DFT results

## AlTi (P4/nmm, No. 129), (100) surface, thickness t = 5.6 Å
EAM (force field) results
γ_surf: 1.30 J m-2

## rutile HfO₂, neutral Hf vacancy defect (v_Hf), supercell size: 24 atoms, chemical potential limit: O-rich
r²SCAN results
E_f: 7.09 eV

## ordered Sn₀.₅Ge₀.₅ (R-3m, No. 166), Sb-for-Sn substitution (Sb_Sn), sublattice concentration 1/14
GGA-PBEsol results
DOS near E_F (about ±0.4 eV): 0.197 states/eV per atom

## ordered Hf₀.₅Ti₁.₅N (Amm2, No. 38), (010) surface, thickness t = 10.4 Å
r²SCAN results
E_vac − E_F: 3.62 eV

## Al₂CuIrSc₄ (R-3m, No. 166), neutral Sc vacancy defect (v_Sc) (next to 4 Al, 3 Cu and 1 Ir), in-plane biaxial strain of +0.5%, (0001) orientation (pseudocubic {111}), 32-atom simulation cell
GGA-PBE results
DOS near E_F (about ±0.4 eV): 0.657 states/eV per atom

## AlInPAs (R3m, No. 160), neutral As vacancy defect (v_As) (next to 3 Al and 1 In), supercell of 32 atoms
r²SCAN results
average nearest-neighbor outward relaxation at the defect site: -0.112 Å
greatest distance moved by any host atom: 0.723 Å

## ScSbSe2Te (R3m), sheet, 1 layer
r²SCAN results
directionally averaged hole effective mass (harmonic mean): 0.288 m₀

## InC (Fm-3m), neutral B interstitial, 32-atom cell, In-rich
rev-vdW-DF2 results
remark: doubtful: it includes the strain energy of another functional's geometry
E_f: -0.02 eV